Computed values

1. rutile TiO<sub>2</sub> with 1 Ga_Ti and 1 H_i per 8-f.u. cell, lowest arrangement found, stress-free, space group P1, the ideal rutile cell's axes a ≤ b, single domain at 0 K and fixed strain: r2SCAN+rVV10 with PBEsol's Born charges and ε∞ (remark: this method missed its lab check; the cell is polar, so this may be a frozen ferroelectric's response; undoped rutile TiO2 comes out much too soft) b-axis large-signal dielectric constant κ for a ±1 MV/cm field swing 122, induced polarization along b at 1 MV/cm (stiffer sense) 9.41 μC/cm2, stored energy density U under an electric field of 1 MV/cm in the less polarizable sense along b 4.52 J/cm³, field-induced polarization at 1 MV/cm along b in the softer sense 11.95 μC/cm2, energy storage density at 1 MV/cm along b, in the softer direction 5.18 J/cm³
2. TiO<sub>2</sub> (rutile), (101) film at +2% biaxial strain, space group P1, the ideal rutile cell's axes, single domain at 0 K and fixed strain: LDA (remark: the same calculation in r2SCAN+rVV10 missed its lab check; its symmetry isn't settled; undoped rutile TiO2 comes out much too soft) out-of-plane dielectric constant between fields of ±1 MV/cm 320, polarisation response to a 1 MV/cm field normal to the film, in the less polarisable sense 28.15 μC/cm2, stored energy density at an out-of-plane field of 1 MV/cm in the stiffer direction 10.07 J/cm³
3. rutile TiO2 with 2 Sb for Ti and 2 N for O in 8 formula units, lowest arrangement found, stress-free, space group Imm2, the ideal rutile cell's axes a ≤ b, single domain at 0 K and fixed strain: LDA (remark: the same calculation in r2SCAN+rVV10 missed its lab check; functionals disagree on whether it's polar; the cell is polar, so this may be a frozen ferroelectric's response; undoped rutile TiO2 comes out much too soft) b-axis large-signal dielectric constant κ for a ±1 MV/cm field swing 134, ΔP<sub>b</sub> from 0 to 1 MV/cm (E ∥ b) 11.82 μC/cm2, energy-storage density W at E = 1 MV/cm (E ∥ b) 5.03 J/cm³
4. rutile TiO2, (100) film strained 25% of the way to the lattice of SnO2, space group Pnn2, the ideal rutile cell's axes, single domain at 0 K and fixed strain: PBEsol (remark: the same calculation in r2SCAN+rVV10 missed its lab check; functionals disagree on how polar it is; the cell is polar, so this may be a frozen ferroelectric's response; undoped rutile TiO2 comes out much too soft) out-of-plane dielectric constant between fields of ±1 MV/cm 172, out-of-plane induced polarization at 1 MV/cm 15.11 μC/cm2, electrostatic energy density stored at 1 MV/cm along the film normal 8.06 J/cm³
5. Ruddlesden-Popper Sr3Hf2O7, stress-free, space group Cmc21, the ideal Ruddlesden-Popper cell's axes a ≤ b, single domain at 0 K and fixed strain: LDA (remark: not checked against measurements) b-axis large-signal dielectric constant κ for a ±1 MV/cm field swing 26.3, induced polarization along b at 1 MV/cm (stiffer sense) 2.22 μC/cm2, stored energy density U under an electric field of 1 MV/cm in the less polarizable sense along b 1.11 J/cm³, field-induced polarization at 1 MV/cm along b in the softer sense 2.26 μC/cm2, energy storage density at 1 MV/cm along b, in the softer direction 1.13 J/cm³
6. a (001) superlattice of perovskite SrTiO3 and SrZrO3, 1 and 1 cation planes in turn, stress-free, space group Pc, pseudocubic axes a ≤ b, single domain at 0 K and fixed strain: PBEsol (remark: the same calculation in r2SCAN+rVV10 missed its lab check; the cell is polar, so this may be a frozen ferroelectric's response; omits the quantum motion that keeps real SrTiO3 non-polar) mean out-of-plane relative permittivity over a field sweep of ±1 MV cm⁻¹ 57.8, polarization induced by 1 MV/cm (normal to the layers, in the stiffer sense) 4.91 μC/cm², energy density stored at 1 MV/cm (normal to the layers, in the stiffer sense) 2.44 J/cm³, polarization induced by 1 MV/cm (normal to the layers, in the softer sense) 5.14 μC/cm², energy density stored at 1 MV/cm (normal to the layers, in the softer sense) 2.61 J/cm³
7. rutile-structured TiO<sub>2</sub> with Ti-site Ge substitution (1 in 8 f.u.), (110) film clamped to the lattice of RuO2, space group Cm, the ideal rutile cell's axes a ≤ b, single domain at 0 K and fixed strain: PBEsol (remark: the same calculation in r2SCAN+rVV10 missed its lab check; for one orientation of the dopants; seems to include a switch that may be irreversible; the cell is polar, so this may be a frozen ferroelectric's response; undoped rutile TiO2 comes out much too soft) out-of-plane dielectric constant between fields of ±1 MV/cm 144, polarisation response to a 1 MV/cm field normal to the film, in the less polarisable sense 9.08 μC/cm2, stored energy density at an out-of-plane field of 1 MV/cm in the stiffer direction 4.04 J/cm³
8. rutile TiO2 with 2 Ga for Ti and 1 O vacancy in 8 formula units, lowest arrangement found, (101) film clamped to the lattice of RuO2, space group P1, the ideal rutile cell's axes, single domain at 0 K and fixed strain: PBEsol (remark: the same calculation in r2SCAN+rVV10 missed its lab check; for one orientation of the dopants; undoped rutile TiO2 comes out much too soft) out-of-plane dielectric constant between fields of ±1 MV/cm 86.4, polarisation response to a 1 MV/cm field normal to the film, in the less polarisable sense 6.88 μC/cm2, stored energy density at an out-of-plane field of 1 MV/cm in the stiffer direction 3.35 J/cm³
9. rutile TiO<sub>2</sub> with 1 Ti replaced by Sb and 1 O by N in a supercell of 8 formula units, lowest arrangement found, stress-free, space group Imm2, the ideal rutile cell's axes a ≤ b, single domain at 0 K and fixed strain: LDA (remark: the same calculation in r2SCAN+rVV10 missed its lab check; functionals disagree on how polar it is; undoped rutile TiO2 comes out much too soft) ΔD/(ε<sub>0</sub> ΔE) along c between E = ±1 MV/cm 150, field-induced polarization at 1 MV/cm along the c axis 13.22 μC/cm2, W<sub>st</sub> (1 MV/cm, E ∥ c) 6.27 J/cm³
10. Ruddlesden-Popper Ba2HfO4, (001) film at -2% biaxial strain, space group I4/mmm, the ideal Ruddlesden-Popper cell's axes a ≤ b, single domain at 0 K and fixed strain: PBEsol (remark: not checked against measurements) out-of-plane dielectric constant between fields of ±1 MV/cm 22.6, out-of-plane induced polarization at 1 MV/cm 1.91 μC/cm2, electrostatic energy density stored at 1 MV/cm along the film normal 0.97 J/cm³
11. TiO<sub>2</sub>:La (rutile, 2 La_Ti + 1 V_O in 8 f.u.), lowest arrangement found, (110) film at 0% biaxial strain, space group P1, the ideal rutile cell's axes a ≤ b, single domain at 0 K and fixed strain: LDA (remark: the same calculation in r2SCAN+rVV10 missed its lab check; the rutile cell is partly reconstructed; for one orientation of the dopants; undoped rutile TiO2 comes out much too soft) out-of-plane dielectric constant between fields of ±1 MV/cm 13.4, out-of-plane induced polarization at 1 MV/cm 1.10 μC/cm2, electrostatic energy density stored at 1 MV/cm along the film normal 0.55 J/cm³
12. rutile-structured TiO<sub>2</sub> with Ti-site Ge substitution (7 in 8 f.u.), one quasi-random cell, stress-free, space group Immm, the ideal rutile cell's axes a ≤ b, single domain at 0 K and fixed strain: r2SCAN+rVV10 with PBEsol's Born charges and ε∞ (remark: this method missed its lab check; undoped rutile TiO2 comes out much too soft) b-axis large-signal dielectric constant κ for a ±1 MV/cm field swing 18.5, ΔP<sub>b</sub> from 0 to 1 MV/cm (E ∥ b) 1.55 μC/cm2, energy-storage density W at E = 1 MV/cm (E ∥ b) 0.77 J/cm³
13. 4-formula-unit perovskite SrTiO<sub>3</sub> cell containing 2 Gd in place of Sr and 1 vacant Sr site, lowest arrangement found, stress-free, space group Pm, pseudocubic axes a ≤ b ≤ c, single domain at 0 K and fixed strain: LDA (remark: the same calculation in r2SCAN+rVV10 missed its lab check; the cell is polar, so this may be a frozen ferroelectric's response; omits the quantum motion that keeps real SrTiO3 non-polar) ΔD/(ε<sub>0</sub> ΔE) along c between E = ±1 MV/cm 68.0, field-induced polarization at 1 MV/cm along the c axis 5.93 μC/cm2, W<sub>st</sub> (1 MV/cm, E ∥ c) 2.90 J/cm³
14. Sr<sub>5</sub>Ti<sub>4</sub>O<sub>13</sub> in the Ruddlesden-Popper structure, (001) film at +1% biaxial strain, space group Cmc21, the ideal Ruddlesden-Popper cell's axes a ≤ b, single domain at 0 K and fixed strain: r2SCAN+rVV10 with PBEsol's Born charges and ε∞ (remark: this method missed its lab check; functionals disagree on how polar it is; the cell is polar, so this may be a frozen ferroelectric's response; its symmetry isn't settled) out-of-plane dielectric constant between fields of ±1 MV/cm 41.0, out-of-plane induced polarization at 1 MV/cm 3.54 μC/cm2, electrostatic energy density stored at 1 MV/cm along the film normal 1.76 J/cm³
15. rutile TiO2 with 2 Sc for Ti and 1 O vacancy in 8 formula units, lowest arrangement found, (110) film clamped to the lattice of IrO2, space group Imm2, the ideal rutile cell's axes a ≤ b, single domain at 0 K and fixed strain: PBEsol (remark: the same calculation in r2SCAN+rVV10 missed its lab check; for one orientation of the dopants; undoped rutile TiO2 comes out much too soft) out-of-plane dielectric constant between fields of ±1 MV/cm 19.0, polarisation response to a 1 MV/cm field normal to the film, in the less polarisable sense 1.57 μC/cm2, stored energy density at an out-of-plane field of 1 MV/cm in the stiffer direction 0.78 J/cm³
16. TiO<sub>2</sub> (rutile), (110) film clamped to the lattice of MoO2, space group Imma, the ideal rutile cell's axes a ≤ b, single domain at 0 K and fixed strain: r2SCAN+rVV10 with PBEsol's Born charges and ε∞ (remark: this method missed its lab check; undoped rutile TiO2 comes out much too soft) out-of-plane dielectric constant between fields of ±1 MV/cm 67.7, out-of-plane induced polarization at 1 MV/cm 5.90 μC/cm2, electrostatic energy density stored at 1 MV/cm along the film normal 2.92 J/cm³